Calculated properties

formula	symmetry	case	functional	result
sodium cobalt oxide	Pmmn	-	DFT-PBE	unit-cell parameter a 2.846 Å; lattice parameter b 4.819 Å; c lattice constant 6.231 Å; D_calc 4.427 g/cm3; avg. NN distance rNN 1.996 Å; distance from cobalt to the closest atom in its first coordination shell 1.883 Å
Zr2TiSiO8	I-4m2	-	rigid-ion Morse (force field)	bulk modulus 231 GPa
CdHgSeTe	I-4m2	-	Stillinger-Weber (force field)	bulk modulus 47 GPa
orthorhombic cesium calcium iodide	-	-	DFT-PBEsol	me* 0.71 m0
ordered Sn0.2Si0.8C	Imm2	biaxially strained by -1.5% in the (001) plane	PET-OMAD-S (machine-learned potential)	strain energy per atom 5.824 meV per atom; mean in-plane stress (negative in compression) -5.614 GPa
Nb3V3Fe2	R3m	-	revPBE	theoretical bandgap energy 0.00 eV
TiW2NbSi4	Pmm2	-	PET-OMat-S (machine-learned potential)	E_form -0.22 eV per atom
cubic BaZrO3	Pm-3m	-	SevenNet-l3i5 (machine-learned potential)	bulk modulus 149 GPa
defect chalcopyrite cadmium gallium selenide	-	-	DFT-PBEsol	lowest optical phonon frequency at Γ (imaginary shown as negative) 63.57 cm^-1
Fe5Co3Ni2	Cmmm	-	SevenNet-l3i5 (machine-learned potential)	E_form -0.09 eV per atom
cuprous oxide	Pn-3m	uniaxial [111] strain of +3%, laterally clamped	PBE+D3	strain energy per atom 4.093 meV per atom; applied uniaxial stress (σ > 0 for tension) 3.191 GPa
Nb2VN3	P-6m2	-	DFT (LDA)	volume 9.8 Å³/atom